{"formula": "monoclinic ZrSn2GeSi2N8", "sg": "Pm, no. 6", "case": "-4.5% strain along the [001] axis, no transverse cell relaxation", "xc": "DFT-PBE", "effective mass of electrons [m₀]": 0.30}
{"formula": "Mo2Se3Te", "sg": "P-3m1", "xc": "PBE+D3(BJ)", "remark": "doubtful: the gap is so narrow that the bands may be inverted", "effective mass of electrons [m₀]": 0.59}
{"formula": "rhombohedral LiSbS2", "sg": "R-3m, no. 166", "xc": "DFT-PBEsol", "effective mass of electrons [m₀]": 0.27}
{"formula": "tetragonal HfSi5N8", "sg": "I-4, no. 82", "xc": "GFN1-xTB (tight binding)", "effective mass of electrons [m₀]": 4.35}
{"formula": "SiSn", "sg": "F-43m", "case": "-1% uniaxial strain along [111]", "xc": "rSCAN", "effective mass of electrons [m₀]": 0.14}
{"formula": "rhombohedral ScAlN2", "sg": "R-3m, no. 166", "case": "ε_biax = +2% in the (0001) plane, all other strains zero", "xc": "DFT (LDA)", "effective mass of electrons [m₀]": 0.34}
{"formula": "HfTi3O8", "sg": "Cmmm", "xc": "DFT-PBEsol", "remark": "doubtful", "effective mass of electrons [m₀]": 1.00}
{"formula": "tetragonal PZT 50/50", "sg": "P4mm, no. 99", "case": "(001)-plane biaxial strain: +0.5%", "xc": "DFT (LDA)", "remark": "doubtful", "effective mass of electrons [m₀]": 0.80}